DFT results

Crystal	Symmetry	System	Functional	Remark	E_surf [J/m^2]
Hf6PtSb2	P-62m	(11-21) surface	DFT-r2SCAN	-	1.71
Be1 Nb1 O4 Rb1	P31c	(11-20)-oriented surface	DFT-r2SCAN	-	0.50
Be3 O4 Zn1	I-42m	(102)-oriented surface	DFT-r2SCAN	-	1.26
Cd1 Hg4 O16 Pb1 Sn3 Zn3	P2	(110)-oriented surface	DFT-r2SCAN	-	0.79
B3 Co1 Ta2	P6/mmm	(20-21)-oriented surface, no spin	DFT-r2SCAN	-	2.73
Ge2 O7 Tl2	P21/c	(100)-oriented surface	DFT-r2SCAN	-	0.71
B4 Er1 Ir1	Pbam	(211)-oriented surface	DFT-r2SCAN	-	1.96
B5 Co1 Ta3	R32	(10-12)-oriented surface, no spin	DFT-r2SCAN	-	2.96
CsK2YNb2O8	P-3	(01-11) surface	DFT-r2SCAN	perhaps lowered by a distortion	0.45
Y3NiIr2Al3	P-62m	(21-30) surface, no spin	DFT-r2SCAN	-	1.54
Be1 O7 Si2 Sr2	C2/c	(021)-oriented surface	DFT-r2SCAN	-	1.05
B4 In1 Ti3	P-6m2	(0001)-oriented surface	DFT-r2SCAN	-	1.83
Zn2Mn3Cr4GeSe3S5	P31m	(0001) surface	DFT-r2SCAN	-	0.56
Co3Ni5	P2/m	(001) surface	DFT-r2SCAN	-	2.60
Cu1 Na7 O24 Sb4 Ta4	P-4	(100)-oriented surface	DFT-r2SCAN	may be polar	1.26
Hf3TaO	Pm-3m	(100) surface	DFT-r2SCAN	-	1.95